First-principles data

DFT-HSE06 gives a Liᵢ-S_O pair in quartz (silicon(IV) oxide) (space group P3₂21, trigonal) (net spin 0 μB at charge +1 and 1 μB at charge 0) (remark: a lower electronic state was found; one charge is never the lowest (negative U); the pair isn't bound at some charges; one vibration describes it poorly; from an extrapolated curve; such values missed their lab check) a Huang–Rhys factor for lattice relaxation after the charge-state change +1 → 0, evaluated in charge state 0 of 81.